| formula | symmetry | theory | result |
|---|---|---|---|
| Ti4MoC5 | R-3m | DFT-r2SCAN | elastic tensor component C11 561 GPa; elastic tensor component C12 133 GPa; elastic tensor component C13 152 GPa; elastic tensor component C33 542 GPa; elastic tensor component C44 207 GPa; elastic tensor component C14 15.7 GPa |
| C18H30O24Zn3 | C2 | r2SCAN+rVV10 | elastic tensor component C11 55.7 GPa; elastic tensor component C12 46.9 GPa; elastic tensor component C13 28.4 GPa; elastic tensor component C22 118 GPa; elastic tensor component C23 28.1 GPa; elastic tensor component C33 44.6 GPa |
| TiAu4Al | C2/m | DFT-r2SCAN | elastic tensor component C44 80.5 GPa; elastic tensor component C55 48.6 GPa; elastic tensor component C66 66.0 GPa; elastic tensor component C15 3.5 GPa; elastic tensor component C25 -8.6 GPa; elastic tensor component C35 20.2 GPa |
| SrLaPd4 | F-43m | DFT-r2SCAN | elastic tensor component C11 129 GPa; elastic tensor component C12 88.2 GPa; elastic tensor component C44 40.9 GPa |
| Y6P3SeS2 | C2/m | DFT-r2SCAN | elastic tensor component C46 -9.6 GPa |
| NiAgIn2 | Imm2 | DFT-r2SCAN | elastic tensor component C11 164 GPa; elastic tensor component C12 73.8 GPa; elastic tensor component C13 72.6 GPa; elastic tensor component C22 156 GPa; elastic tensor component C23 60.3 GPa; elastic tensor component C33 75.0 GPa |
| BaCu2SbAs | P4/nmm | DFT-r2SCAN | elastic tensor component C11 106 GPa; elastic tensor component C12 53.8 GPa; elastic tensor component C13 45.9 GPa; elastic tensor component C33 102 GPa; elastic tensor component C44 34.2 GPa; elastic tensor component C66 31.7 GPa |
| Mn3Ru | Cmcm | DFT-r2SCAN | elastic tensor component C11 209 GPa; elastic tensor component C12 100 GPa; elastic tensor component C13 83.9 GPa; elastic tensor component C22 220 GPa; elastic tensor component C23 42.9 GPa; elastic tensor component C33 252 GPa |